First-principles data

## tetragonal BaCuO₄Ti (space group I4mm), at 8 GPa
LDA+U results
density of states within about 0.2 eV of the Fermi level: 0.089 states/eV per atom